Calculated properties

GaTi$_6$N, slab model of the (11$\bar{2}$0) surface, approximately 12 Å thick, indexed in the ordered unit cell, with Hf on the outermost Ti sites by mBEEF → calculated band gap 0.00 eV
InMo$_3$S$_3$ (0001) in P6$_3$/m, no. 176, t$_{film}$ = 4.4 Å by HSE → calculated band gap 0.00 eV